First-principles data

gaseous BCl2(hfac)⁻, doublet, anion of: dichloro(hexafluoroacetylacetonato)borane by ωB97X-D3(BJ) → maximum Hirshfeld spin population on a single Cl atom 0.01, Hirshfeld spin population of the hexafluoroacetylacetonate ligand 0.97